CH3NH2* on Si-terminated HfSi(210) (cell axes b < c < a) / rev-vdW-DF2 / nearest-neighbour N_ads–Hf_surf distance 2.36 Å / C-H bond length of the adsorbed species 1.10 Å / C-N bond length of the adsorbed species 1.48 Å / longest intra-adsorbate N-H bond length 1.03 Å
trisilylamine adsorbed on hydroxylated monoclinic HfO2(-111), with 2.3 terminal OH and 2.3 bridging OH per nm², coverage 0.76 per nm², intact / r²SCAN+rVV10 / shortest interfacial N-Hf bond, adsorbate N to substrate Hf 2.43 Å / shortest interfacial H-Hf bond, adsorbate H to substrate Hf 2.09 Å / shortest interfacial Si-O bond, adsorbate Si to substrate O 1.83 Å / largest adsorption-induced change in Si-H bond length 0.198 Å / largest adsorption-induced change in Si-N bond length 0.168 Å